Simulation summary

formula, symmetry, case, method, remark, result, experiment
titanium diantimonide, "I4/mcm, no. 140", ε_biax = +0.5% in the (001) plane, vdW-DF2, doubtful, "near-Fermi-level density of states (DOS, window half-width ≈ 0.2 eV) 0.368 states/eV per atom", -
platinum, -, under 1.5 GPa pressure, DFT-PBEsol, -, "near-Fermi-level density of states (DOS, window half-width ≈ 0.2 eV) 1.783 states/eV per atom; Fermi-surface average of vF 4.369 10⁵ m/s; intraband plasma frequency ωp (isotropic average) 8.934 eV; ⟨ρλ⟩ (orientational average) 3.439 10⁻¹⁶ Ω m²", Pt (Fm-3m) at ambient pressure: plasma energy = 5.1 eV
rutile-type ruthenium dioxide, -, uniaxial strain ε = +1% along [110], DFT-PBE, -, "near-Fermi-level density of states (DOS, window half-width ≈ 0.2 eV) 0.616 states/eV per atom; strain energy Es 1.234 meV/atom; σ (uniaxial, tension positive) 4.026 GPa", -
TaSiC2, P-4m2, -, revPBE, -, "near-Fermi-level density of states (DOS, window half-width ≈ 0.2 eV) 0.240 states/eV per atom", -
CuAl, "P2/m, no. 10", at the lattice parameters of AgAl, SCAN, -, "near-Fermi-level density of states (DOS, window half-width ≈ 0.2 eV) 0.377 states/eV per atom", -
Cd2STe, R-3m, -, DFT-PBEsol, -, "near-Fermi-level density of states (DOS, window half-width ≈ 0.2 eV) 0.257 states/eV per atom; Fermi-surface average of vF 5.303 10⁵ m/s; G_VRH 26.18 GPa; Hill-averaged Young's modulus 69.52 GPa; C11 98.50 GPa; C12 50.33 GPa", -
A15 V3Ir, Pm-3n, -, DFT-r2SCAN, -, "near-Fermi-level density of states (DOS, window half-width ≈ 0.2 eV) 0.506 states/eV per atom", -
LiMgAgSn, "F-43m, no. 216", -, DFT (LDA), -, "near-Fermi-level density of states (DOS, window half-width ≈ 0.2 eV) 0.175 states/eV per atom; Fermi-surface average of vF 8.858 10⁵ m/s; G_VRH 20.94 GPa; Hill-averaged Young's modulus 56.81 GPa; C11 71.97 GPa; C12 62.98 GPa", -